{"formula": "mitrofanovite Pt₃Te₄", "case": "r2SCAN structure", "xc": "PBEsol + Boltzmann transport with a constant mean free path", "remark": "the same calculation in r2SCAN missed its lab check; without dispersion, so weakly bound layers or chains may lie too far apart; so anisotropic that a polycrystal's value can lie far from the mean", "ordinary low-field Hall coefficient RH for B ∥ a at 295 K (negative for electrons) [×10⁻¹⁰ m³/C]": 2.77, "low-field ordinary Hall coefficient RH at 295 K for B ∥ c [×10⁻¹⁰ m³/C]": 4.57, "directional mean of the ordinary Hall coefficient for ωcτ ≪ 1 at 295 K (RH < 0 for electrons) [×10⁻¹⁰ m³/C]": 3.37}
{"formula": "Si₂H₆ bound to hydroxylated monoclinic ZrO₂(-111), areal density of bridging OH 4.5/nm²", "case": "coverage 0.75 per nm², intact", "xc": "r²SCAN+rVV10", "remark": "a bond of the surface opens", "energy cost of deforming the surface to its adsorbed geometry [eV]": 1.08, "adsorbate deformation energy [eV]": 2.07, "adsorbate-surface interaction energy E_int at the adsorbed geometry [eV]": -3.98, "nonlocal dispersion component of E_ads [eV]": -0.38}
{"formula": "near-interfacial V_O in an amorphous Al₂O₃/InGa₃Zn₂O₈ bilayer, both layers amorphous", "case": "1.2 Å into the amorphous Al2O3 from interface 2, at a site bonded to 3 Al", "xc": "HSE06", "remark": "one site in one model; one charge is only metastable; a nearby site is lower; a lower state of another sort isn't counted; not converged with the cell's size; a lower structure may be missing; this method missed its lab check; includes rebonding", "configuration-coordinate difference ΔQ between the +2 and 0 charge states [amu^½ Å]": 14.6}
{"formula": "the gas-phase dissociative electron attachment e⁻ + SiCl2(OEt) → SiCl2 + OEt⁻", "xc": "CCSD(T)//ωB97X-D3(BJ)", "remark": "not checked against measurements", "thermodynamic threshold energy at 0 K [eV]": 1.41}